DFT results

## orthorhombic lithium superoxide
r2SCAN+rVV10 results
volumetric mass density: 2.46 g cm⁻³
ΔE vs. competing phases: 30 meV atom⁻¹
cohesive energy (E_coh): 3.48 eV atom⁻¹

## BiCsO2 [#15]
r2SCAN+rVV10 results
volumetric mass density: 6.63 g cm⁻³
ΔE vs. competing phases: -12 meV atom⁻¹
cohesive energy (E_coh): 3.76 eV atom⁻¹

## Cu12Zn6Ge5PoSe24 [C2]
HSE06 results
volumetric mass density: 5.55 g cm⁻³
ΔE vs. competing phases: 18 meV atom⁻¹

## Sc6PtCl10 [#2]
r2SCAN results
volumetric mass density: 3.31 g cm⁻³
ΔE vs. competing phases: -5 meV atom⁻¹
cohesive energy (E_coh): 4.63 eV atom⁻¹

## YAl2Ge2 [P-3m1]
r2SCAN results
volumetric mass density: 4.63 g cm⁻³
ΔE vs. competing phases: -22 meV atom⁻¹
cohesive energy (E_coh): 4.30 eV atom⁻¹
density of states at the Fermi level: 0.29 per eV per atom

## La3NiGeS7 [P1]
r2SCAN results
volumetric mass density: 4.67 g cm⁻³
ΔE vs. competing phases: 15 meV atom⁻¹
cohesive energy (E_coh): 5.18 eV atom⁻¹

## Pd3Nb [#194]
PBEsol results
volumetric mass density: 11.41 g cm⁻³
ΔE vs. competing phases: 26 meV atom⁻¹
density of states at the Fermi level: 0.59 per eV per atom

## V5Pa3ThSi3O28 [#1]
r2SCAN results
volumetric mass density: 3.78 g cm⁻³
ΔE vs. competing phases: 32 meV atom⁻¹
cohesive energy (E_coh): 6.63 eV atom⁻¹

## PdNb [#62]
LDA results
volumetric mass density: 10.64 g cm⁻³
ΔE vs. competing phases: 165 meV atom⁻¹
density of states at the Fermi level: 1.19 per eV per atom

## Be2PN3 [Cc]
r2SCAN results
volumetric mass density: 3.24 g cm⁻³
ΔE vs. competing phases: -161 meV atom⁻¹
cohesive energy (E_coh): 5.39 eV atom⁻¹

## ordered In0.5Ga0.5As [#33]
r2SCAN results
volumetric mass density: 5.45 g cm⁻³
ΔE vs. competing phases: 17 meV atom⁻¹
cohesive energy (E_coh): 3.15 eV atom⁻¹

## W2SiS6 [#3]
r2SCAN+rVV10 results
volumetric mass density: 4.76 g cm⁻³
ΔE vs. competing phases: 29 meV atom⁻¹
cohesive energy (E_coh): 5.29 eV atom⁻¹

## Hf2ScN [#156]
r2SCAN results
volumetric mass density: 10.15 g cm⁻³
ΔE vs. competing phases: 28 meV atom⁻¹
cohesive energy (E_coh): 6.46 eV atom⁻¹
density of states at the Fermi level: 0.53 per eV per atom

## NiTaTe2 [#53]
r2SCAN results
volumetric mass density: 8.66 g cm⁻³
ΔE vs. competing phases: 4 meV atom⁻¹
cohesive energy (E_coh): 4.71 eV atom⁻¹
density of states at the Fermi level: 0.43 per eV per atom

## Zr2Sm2O5SeS [#129]
r2SCAN results
volumetric mass density: 5.81 g cm⁻³
ΔE vs. competing phases: 8 meV atom⁻¹

## ordered Cd0.25Zn0.75Se [#121]
r2SCAN+rVV10 results
volumetric mass density: 5.45 g cm⁻³
ΔE vs. competing phases: 7 meV atom⁻¹
cohesive energy (E_coh): 2.94 eV atom⁻¹

## Mg15O14 [#123]
r2SCAN results
volumetric mass density: 3.22 g cm⁻³
ΔE vs. competing phases: 108 meV atom⁻¹
cohesive energy (E_coh): 5.02 eV atom⁻¹
density of states at the Fermi level: 0.04 per eV per atom

## CrNi7Y7LiF40 [#1]
r2SCAN+U results
volumetric mass density: 3.91 g cm⁻³
ΔE vs. competing phases: 92 meV atom⁻¹

## W3Te2Se4 [P3m1]
r2SCAN+rVV10 results
volumetric mass density: 9.25 g cm⁻³
ΔE vs. competing phases: 44 meV atom⁻¹
cohesive energy (E_coh): 4.93 eV atom⁻¹

## chromium tantalate [#109]
r2SCAN+rVV10 results
volumetric mass density: 7.62 g cm⁻³
ΔE vs. competing phases: -18 meV atom⁻¹
cohesive energy (E_coh): 6.80 eV atom⁻¹

## NaBi4S7 [R-3m]
r2SCAN+rVV10 results
volumetric mass density: 5.93 g cm⁻³
ΔE vs. competing phases: 96 meV atom⁻¹
cohesive energy (E_coh): 3.22 eV atom⁻¹
density of states at the Fermi level: 0.45 per eV per atom

## copper(I) sulfate [#141]
r2SCAN+U+rVV10 results
volumetric mass density: 5.12 g cm⁻³
ΔE vs. competing phases: 110 meV atom⁻¹
observed: Cu2SO4 (Fddd): density = 3.605 g/cm³

## AuLaSb [#194]
r2SCAN results
volumetric mass density: 9.34 g cm⁻³
ΔE vs. competing phases: 3 meV atom⁻¹
cohesive energy (E_coh): 4.42 eV atom⁻¹
density of states at the Fermi level: 0.04 per eV per atom

## Y3Ru4Al12 [P63/mmc]
r2SCAN results
volumetric mass density: 5.21 g cm⁻³
ΔE vs. competing phases: -21 meV atom⁻¹
cohesive energy (E_coh): 4.96 eV atom⁻¹
density of states at the Fermi level: 0.39 per eV per atom